Simulation summary

Task: estimate the r²SCAN+SOC result for SnCd [Pm-3m].
Answer: density of states N(E) averaged over approximately E_F ± 0.2 eV 0.471 states/eV per atom

Task: estimate the DFT (PBEsol) result for GaNiTi [P-62m].
Answer: density of states N(E) averaged over approximately E_F ± 0.2 eV 0.662 states/eV per atom

Task: estimate the PBEsol+SOC result for In3Sc2La [P4/mmm].
Answer: density of states N(E) averaged over approximately E_F ± 0.2 eV 0.636 states/eV per atom

Q: What does HSE06 hybrid DFT give for ZrAl3-type InPd3 [I4/mmm] (+1% biaxial strain parallel to (100))?
A: The density of states N(E) averaged over approximately E_F ± 0.2 eV is 0.140 states/eV per atom, the ΔE vs. the undeformed cell is 1.908 meV/atom and the mean in-plane stress (negative in compression) is 1.813 GPa.

Q: What does vdW-DF-cx give for CdNb2Cl6 [C2/m]?
A: The density of states N(E) averaged over approximately E_F ± 0.2 eV is 0.296 states/eV per atom.

Q: What does PBEsol+SOC give for In2CuPd3 [P4/mmm]?
A: The density of states N(E) averaged over approximately E_F ± 0.2 eV is 0.396 states/eV per atom.

Q: What does MS-PBEl give for ZrIn3 [I4/mmm] (+1.2% biaxial strain in the (001) plane)?
A: The density of states N(E) averaged over approximately E_F ± 0.2 eV is 0.376 states/eV per atom, the ⟨v_F⟩ is 6.164 10⁵ m/s, the ΔE vs. the undeformed cell is 3.712 meV/atom and the mean in-plane stress (negative in compression) is 2.185 GPa.

Q: What does DFT-LDA give for KSe8 [I4/mmm]?
A: The density of states N(E) averaged over approximately E_F ± 0.2 eV is 0.445 states/eV per atom.